First-principles data

With hybrid DFT (HSE06), we obtain for a neutral C vacancy defect (Vac_C) (next to 4 Al and 2 Hf) in tetragonal AlHfC2 (No. 123) (32-atom host supercell) an electronic DOS in a window of about ±0.4 eV centered on the Fermi energy of 0.305 states/eV per atom.
Calculations on the (110) cubic LiCl surface (No. 216) (thickness t = 11.5 Å) with hybrid DFT (HSE06) yield a calculated band gap Eg of 7.2 eV. Experimentally, bulk LiCl (Fm-3m) has a band gap of 9.5 eV (approximate, exciton absorption not clearly separated, optical absorption).
Calculations on tetragonal RhW (No. 123) with WC yield an electronic DOS in a window of about ±0.2 eV centered on the Fermi energy of 0.498 states/eV per atom and a mean magnitude of the group velocity on the Fermi surface of 7.166 10⁵ m/s.
Calculations on a neutral Ta vacancy in Ta2WV3C6 (C2/m) (24-atom cell, from the pure elements) with BLYP (remark: doubtful: it includes the strain energy of another functional's geometry) yield a formation energy of 2.8 eV.
With DFT (r2SCAN), we obtain for the (100) orthorhombic Sn2Pb3SeTe4 surface (No. 44) (thickness t = 8.9 Å) an average nearest-neighbor distance ⟨dNN⟩ of 2.945 Å, a slab thickness between the outermost nuclei of 6.933 Å and a closest atom–atom distance of 2.728 Å.
With HSEsol, we obtain for the (110) monoclinic ZnAg4 surface (No. 12) (thickness t = 10.2 Å) (remark: doubtful: it includes the strain energy of another functional's geometry) a surface formation energy of 1.2 J m-2.
Calculations on tetragonal Au4SiO4 (No. 86) with SevenNet-l3i5+D3(BJ) (machine-learned potential) (remark: doubtful: it relaxed to a cell whose proportions differ from the given one's by over 8%) yield a V/N of 14 A^3/atom.
Calculations on tetragonal IrNb2Si2 (No. 127) with optB88-vdW yield an electronic DOS in a window of about ±0.2 eV centered on the Fermi energy of 0.856 states/eV per atom.